Calculated properties

crystal & space group & experiment & theory & crystal density [g/cc] & decomposition energy ΔE$_d$ (compound minus competing phases) [meV atom⁻¹] & cohesive energy [eV per atom] \\
\hline
BaGe2 & P4332 & BaGe2 (orthorhombic BaSi2 type, Pnma): density 5.14 g/cm³ & DFT-r2SCAN & 5.60 & 50 & 3.85 \\